Simulation summary

In the lab, unstrained AlN (P63mc) shows a = 3.11, c = 4.982 Å (fully relaxed). In the lab, unstrained AlN (wurtzite, P63mc) shows a density of 3.25 g/cm³ (300 K). According to PBE, AlN (under biaxial strain of -2% in the (0001) plane) has a lattice parameter a of 3.069 Å, a c of 5.077 Å, a mass per unit volume of 3.286 g/cm3, a mean nearest-neighbor separation of 1.881 Å, a minimum first-shell distance around N of 1.881 Å and a distance from N to its farthest first-shell neighbor of 1.909 Å.
According to LDA, Cd2BiAsS6 (space group P-31m) (P-31m-type order, 33% pairs of dissimilar atoms) has a calculated Eg of 0.00 eV.
At the PET-OMAD-S (machine-learned potential) level, Li2Ag3In3 (space group Cm) shows a formation enthalpy of -0.21 eV atom⁻¹.
Experimentally, unstrained InGaO3 (β-Ga2O3 type, C2/m) has a band gap of 3.3 eV (approximate). According to HSE06@PBE, hexagonal InGaO3 (space group P63/mmc) (+2% biaxial strain in the (0001) plane) has a calculated Eg of 2.93 eV.
According to LDA, MnWSn (space group P63/mmc) has a N(E) within ~0.2 eV of EF of 0.834 states/eV per atom, a spin polarization near EF of -9.24 % and a maximum spin magnetic moment on a single atom of 2.408 Bohr magnetons.
According to optB86b-vdW, PbTiO2S (space group Amm2) (at 8 GPa) has a volume of 14.7 Å^3/atom.
According to PBEsol, CoCu3 (space group Pmmm) has a N(E) within ~0.2 eV of EF of 0.847 states/eV per atom, an avg. Fermi velocity vF of 3.057 10⁵ m/s, a spin polarization near EF of -62.57 % and a maximum spin magnetic moment on a single atom of 1.448 Bohr magnetons.
At the PBEsol level, CdZn2SeTe2 (space group Cm) (+2.4% biaxial (010) strain at constant perpendicular cell length) shows a calculated Eg of 0.45 eV.
According to PBEsol, L12 Ni3Ge (space group Pm-3m) (remark: doubtful) has a N(E) within ~0.2 eV of EF of 0.481 states/eV per atom.
According to PBEsol, Mg6LuSc (space group P-6m2) has a lattice parameter a of 6.469 Å, a c of 5.095 Å, a mass per unit volume of 3.289 g/cm3 and a mean nearest-neighbor separation of 3.157 Å.
According to PBE, HfVN2 (space group Pmmm) (-2.25% biaxial strain in the (001) plane, other dimensions held) (remark: doubtful) has a total energy per atom referenced to zero strain of 23.48 meV per atom.
As measured, SiC (P63mc) has a longitudinal speed of sound of 13260 m/s (6H, 300 K) and a Debye temperature of 1200 K (6H, 300 K). As measured, SiC (phase not stated) has a transverse speed of sound of 7.6 km/s (macroscopically isotropic). At the vdW-DF-cx level, 6H-SiC (space group P63mc) (relaxed from P63mc polymorph 2) shows a polycrystalline longitudinal sound velocity of 12.20 km s⁻¹, an isotropic aggregate VS of 7.726 km s⁻¹ and a Debye temperature from elastic constants of 1153 K.